Simulation summary

We ran r2SCAN meta-GGA on Ta2MoC3 in I4/mmm and found that its heat of formation is -0.4 eV atom⁻¹.
We ran r2SCAN meta-GGA on Ba2NiRhP2 in Cmc21 and found that its crystallographic density Dx is 5.84 g/cm3, its E_compound − E_competing phases is 17 meV per atom, its cohesive energy is 4.55 eV atom⁻¹ and its electronic density of states at the Fermi level N(EF) is 0.51 per eV per atom.
We ran HSE06 hybrid DFT on RbCuGaAlS4 in C2/c and found that its calculated Eg is 2.9 eV.
We ran r2SCAN meta-GGA on Cs2CeO3 in Cmc21 and found that its cell volume per atom is 24 Å³ per atom.
We ran DFT-LDA on Sc3HfC2 in P-3m1 (remark: the magnetic order is undecided) and found that its net magnetic moment μ is 0.1 μ_B/atom.
When Rh6GeAs3 in P-6m2 is calculated with DFT (PBEsol), the heat of formation is -0.5 eV atom⁻¹.
When TlBO3 in R-3c is calculated with HSE06 hybrid DFT, the calculated Eg is 2.3 eV.
We ran r2SCAN+rVV10 on AlP6N11 in C2/m and found that its crystallographic density Dx is 3.45 g/cm3 and its cohesive energy is 4.97 eV atom⁻¹.